DFT results

Within harmonic transition-state theory on optB88-vdW//rev-vdW-DF2, hydrogen transfer from adsorbed COH to the N-terminated ε-TaN(10-11) surface to form adsorbed CO (remark: the same calculation in rev-vdW-DF2 missed its lab check on barriers) is found to have a log10 of the forward rate constant in s⁻¹ (200 °C) of 8.4, a log10 of the forward rate constant in s⁻¹ (300 °C) of 9.1, a log10 of the forward rate constant in s⁻¹ (400 °C) of 9.7 and a log10 of the backward rate constant in s⁻¹ (300 °C, per site at unit coverages) of -0.9.
the elementary step W(CO)2* + * → W(CO)* + CO* on W(110) was studied in harmonic transition-state theory on rev-vdW-DF2 (remark: this method missed its lab check on barriers), where its log10 of the forward rate constant in s⁻¹ (200 °C) equals 0.8, its log10 of the forward rate constant in s⁻¹ (300 °C) equals 3.0, its log10 of the forward rate constant in s⁻¹ (400 °C) equals 4.5 and its log10 of the backward rate constant in s⁻¹ (300 °C, per site at unit coverages) equals 10.1.
the reaction Si(CH3)3(OH)* → Si(CH3)2(OH)* + CH3* on Mo(110) was studied in harmonic transition-state theory on RPBE//rev-vdW-DF2 (remark: the saddle is mainly another motion than the bond's breaking), where its log10 of the forward rate constant in s⁻¹ (200 °C) equals -0.7, its log10 of the forward rate constant in s⁻¹ (300 °C) equals 1.3, its log10 of the forward rate constant in s⁻¹ (400 °C) equals 2.7, its log10 of the backward rate constant in s⁻¹ (300 °C, per site at unit coverages) equals -1.0 and its log10 of the reaction probability per collision from the gas (300 °C) equals -14.6.
the dissociation of adsorbed CH2C(CH)OH into adsorbed CH2C(CH)O and H on Ru(10-15) was studied in harmonic transition-state theory on r2SCAN+rVV10//rev-vdW-DF2 (remark: the same calculation in rev-vdW-DF2 missed its lab check on barriers), where its log10 of the forward rate constant in s⁻¹ (200 °C) equals 9.9, its log10 of the forward rate constant in s⁻¹ (300 °C) equals 10.5, its log10 of the forward rate constant in s⁻¹ (400 °C) equals 10.9 and its log10 of the backward rate constant in s⁻¹ (300 °C, per site at unit coverages) equals 1.0.
the dissociation of adsorbed CH3CH(CH3)NC(CH3)NC(CH3)2O into adsorbed CH3CH(CH3)NC(CH3)NC(CH3)CH3 and O on Cu(111) was studied in harmonic transition-state theory on RPBE//rev-vdW-DF2, where its log10 of the forward rate constant in s⁻¹ (200 °C) equals 4.0, its log10 of the forward rate constant in s⁻¹ (300 °C) equals 5.7, its log10 of the forward rate constant in s⁻¹ (400 °C) equals 6.9 and its log10 of the backward rate constant in s⁻¹ (300 °C, per site at unit coverages) equals 13.1.
Within harmonic transition-state theory on rev-vdW-DF2, the conversion of Al(CH3CH(CH2)CH3)3 and TiI4 into Al(CH3CH(CH2)CH3)3I and TiI3 (all adsorbed) on the aluminum-terminated (110) face of Al3Ti (remark: this method missed its lab check on barriers) is found to have a log10 of the forward rate constant in s⁻¹ (200 °C, per site at unit coverages) of 10.2, a log10 of the forward rate constant in s⁻¹ (300 °C, per site at unit coverages) of 10.7, a log10 of the forward rate constant in s⁻¹ (400 °C, per site at unit coverages) of 11.0 and a log10 of the backward rate constant in s⁻¹ (300 °C, per site at unit coverages) of 9.6.
the reaction Al(N(CH3)2)(Cp)* → Al(Cp)* + N(CH3)2* on Al-terminated RuAl(100) was studied in harmonic transition-state theory on RPBE//rev-vdW-DF2, where its log10 of the forward rate constant in s⁻¹ (200 °C) equals 8.9, its log10 of the forward rate constant in s⁻¹ (300 °C) equals 9.9, its log10 of the forward rate constant in s⁻¹ (400 °C) equals 10.7 and its log10 of the backward rate constant in s⁻¹ (300 °C, per site at unit coverages) equals 11.8.
the reaction Si2* → 2 Si* on Si-terminated IrSi(011) (axes b < a < c) was studied in harmonic transition-state theory on optB88-vdW//rev-vdW-DF2 (remark: the same calculation in rev-vdW-DF2 missed its lab check on barriers), where its log10 of the forward rate constant in s⁻¹ (200 °C) equals 11.0, its log10 of the forward rate constant in s⁻¹ (300 °C) equals 11.3, its log10 of the forward rate constant in s⁻¹ (400 °C) equals 11.5 and its log10 of the backward rate constant in s⁻¹ (300 °C, per site at unit coverages) equals 8.9.